Computed values

Formula; Symmetry; Functional; net spin moment [Bohr magnetons per atom]
cubic NaHfMnH6; F-43m, no. 216; PBE; 0.00
monoclinic RbBaVS4; P21/m, no. 11; PBE; 0.00
Pt2SiS4; P4/nmm; r2SCAN+rVV10; 0.00
rhombohedral LuBiO3; R3c, no. 161; r²SCAN; 0.00
monoclinic K2PtO3; C2/m, no. 12; PBE; 0.00
orthorhombic K3ScBi2; Ibam, no. 72; r2SCAN+rVV10; 0.00
ZrBe2C2; P-3m1; r2SCAN+rVV10; 0.00
tetragonal NbFeCo4Al2; P4/mmm, no. 123; r²SCAN; 0.00